Computed values

r2SCAN gives Ti2ScAg2S6 (P-31m, trigonal) a magnetization M of 0.0 μB/atom.
r2SCAN predicts that BaAuZn2P (I4mm) has a DOS(E_F) of 0.24 per eV per atom.
r2SCAN+rVV10 shifted to the HSE06 gap predicts that Bi2YK3S6 (C2/m, monoclinic) has a RI (λ = 589 nm, ⊥ ab plane) of 2.54, a refractive index along the a axis at 589 nm of 2.84 and a refractive index for 589 nm light polarised parallel to the b-axis of 2.84.
r2SCAN+rVV10 predicts that VRbFrS3 (C2/m, monoclinic) has an energy above the convex hull of 0.0 meV atom⁻¹, a mass density of 3.97 g/cm^3 and a SOC-corrected formation energy of -1.395 eV per atom.
When BiPS4 (Ibca) is measured, the density is 4.18 g/cm³ (single crystal, directly measured density). r2SCAN+rVV10 gives bismuth tetrathiophosphate (BiPS4) (Ibca, orthorhombic) a mass density of 4.27 g/cm^3.
r2SCAN gives Ca3WO6 (P21/c) a DOS effective mass m_d* of the conduction band of 1.4 m_e, a CB effective density of states at 300 K of 4.1e+19 cm⁻³, a gap to the next-higher conduction band of 0.00 eV, a valence-band hole effective mass of 5.7 m_e, a density of states effective mass of holes of 9.2 m_e and a valence-band effective DOS at 300 K of 7e+20 cm⁻³.
r2SCAN predicts that CsLiCdP2O7 (Pmc21) has a lithium electric field gradient (V_zz) of 0.07 ×10²¹ V/m², an EFG asymmetry parameter η at the Li site of 0.91, a magnitude of the Li quadrupole coupling constant of 0.067 MHz, a highest pure quadrupole resonance frequency of lithium of 0.038 MHz, a cadmium electric field gradient (V_zz) of 4.40 ×10²¹ V/m² and an EFG asymmetry parameter η at the Cd site of 0.66.
r2SCAN gives Al12Pt7Sr2 (P-6, hexagonal) a mean net atomic charge of Sr from Bader analysis of 1.37 e, a mean net atomic charge of Pt from Bader analysis of -3.55 e and a mean net atomic charge of Al from Bader analysis of 1.84 e.